First-principles data

[DFT-PBEsol] Sc2TiO5 (Cmcm), +0.8% biaxial strain in the (001) plane: mean electron effective mass = 3.35 electron masses
[DFT-PBEsol] CdHgZn2Te4 (cadmium mercury zinc telluride) (Pm), (001) biaxial strain, ε = +1.2% (remark: doubtful: the gap is so narrow that the bands may be inverted): mean electron effective mass = 0.03 electron masses